Simulation summary

Na3Ce3CrO8 [R-3m, no. 166] by r2SCAN+U -> closest Cr–O contact distance 2.08 Å, closest Ce–O contact distance 2.33 Å, closest Na–O contact distance 2.49 Å
ZrO2 [C2/m, no. 12] by r2SCAN + SOC -> VB spin splitting 0.00 meV, α (VB spin splitting) 0.00 eV Å, CB spin splitting 0.00 meV, conduction-band spin-splitting coefficient α 0.00 eV Å
Na5SbS4Br2 [Amm2] by r2SCAN+rVV10 -> electron effective mass m* 1.30 mₑ
C30H24O4P2 [P-1, no. 2] by r2SCAN+rVV10 shifted to the HSE06 gap -> refractive index at 30° from [001] at a wavelength of 589 nm 1.78, real part of the refractive index at 589 nm with the electric field 9° off the a axis 1.81, RI at 589 nm (vibration direction 30° from b) 1.88